{"compound": "gas-phase reaction CH3CH(CH3)OH → CH3CHOH + CH3", "method": "rev-vdW-DF2//PBE0-D3(BJ)", "remark": "not checked against measurements", "enthalpy of reaction at 298 K [kJ mol⁻¹]": 348.4}
{"compound": "the gas-phase protolysis WH2Cp2 + N2H4 → WH(NH2NH)Cp2 + H2", "method": "PBE0-D3(BJ)//ωB97X-D3(BJ)", "remark": "the same calculation in ωB97M-V missed its lab check on transition metals' reaction enthalpies", "ΔH_rxn at 298 K [kJ mol⁻¹]": 44.9}
{"compound": "gas-phase reaction Zr(N(CH3)2)4 + SiH3NHSiH3 → Zr(N(SiH3)2)(N(CH3)2)3 + HN(CH3)2", "system": "second reactant: a molecular model of an imide bridge; surface modeled: silicon nitride", "method": "ωB97M-V//ωB97X-D3(BJ)", "remark": "not checked against measurements", "ΔH_rxn at 298 K [kJ mol⁻¹]": -33.1, "Gibbs free energy change for the reaction at 100 °C and 1 bar [kJ mol⁻¹]": -26.4, "Gibbs free energy change for the reaction at 200 °C and 1 bar [kJ mol⁻¹]": -25.5, "Gibbs free energy change for the reaction at 300 °C and 1 bar [kJ mol⁻¹]": -24.6, "Gibbs free energy change for the reaction at 400 °C and 1 bar [kJ mol⁻¹]": -23.9}
{"compound": "gas-phase silyl group transfer between Ni(CH2CHCH2)2 and SiH4 producing Ni(CH2CHCH2)(SiH3) and CH3CHCH2", "method": "r2SCAN-D4//ωB97X-D3(BJ)", "remark": "not checked against measurements", "ΔH_rxn at 298 K [kJ mol⁻¹]": 115.3}
{"compound": "the gas-phase silylation MoO2Br2 + Si2H6 → MoO2(SiH3)Br + SiH3Br", "method": "CCSD(T)//ωB97X-D3(BJ)", "remark": "not checked against measurements; a species has a lower, rearranged form", "ΔH_rxn at 298 K [kJ mol⁻¹]": 31.1}
{"compound": "the gas-phase reaction GeMe3(OiPr) → GeMe3(OH) + propene", "method": "PBE0-D3(BJ)", "remark": "not checked against measurements", "enthalpy of reaction at 298 K [kJ mol⁻¹]": 69.1, "reaction entropy at a temperature of 298 K and a pressure of 1 bar [J/(mol K)]": 182}
{"compound": "gas-phase reaction CH3CH(CH3)NCHCHNC(CH2)CH3 → CH3CHNCHCHNC(CH2)CH3 + CH3", "method": "rev-vdW-DF2//PBE0-D3(BJ)", "enthalpy of reaction at 298 K [kJ mol⁻¹]": 267.7}
{"compound": "gas-phase reaction TaCp(CO)4 → TaCp(CO)3 + CO", "method": "optB88-vdW//PBE0-D3(BJ)", "remark": "not checked against measurements; a ground state's spin is unsure", "enthalpy of reaction at 298 K [kJ mol⁻¹]": 225.6}
{"compound": "the gas-phase reaction Ir(EtCp)(chd) → Ir(cyclo[C(CH2)CHCHCHCH])(chd) + CH3", "system": "chd: 1,3-cyclohexadiene", "method": "optB88-vdW//PBE0-D3(BJ)", "remark": "not checked against measurements", "enthalpy of reaction at 298 K [kJ mol⁻¹]": 310.6}
{"compound": "gas-phase reaction AlMe2(nBu) → AlHMe2 + C4H8", "system": "C4H8: 1-butene", "method": "PBE0-D3(BJ)", "remark": "not checked against measurements", "enthalpy of reaction at 298 K [kJ mol⁻¹]": 129.1, "reaction entropy at a temperature of 298 K and a pressure of 1 bar [J/(mol K)]": 173}
{"compound": "gas-phase reaction Mo(iPr-amd)3 + NH3 → Mo(NH2)(iPr-amd)2 + HiPr-amd", "system": "iPr-amd: N,N'-diisopropylacetamidinato", "method": "r2SCAN-D4//PBE0-D3(BJ)", "remark": "not checked against measurements; a ground state's spin is unsure", "enthalpy of reaction at 298 K [kJ mol⁻¹]": 110.4}
{"compound": "gas-phase reaction Al(iPr-amd)I2 → AlI2 + iPr-amd", "system": "iPr-amd: N,N'-diisopropylacetamidinate", "method": "r2SCAN-D4//PBE0-D3(BJ)", "remark": "not checked against measurements", "enthalpy of reaction at 298 K [kJ mol⁻¹]": 482.4}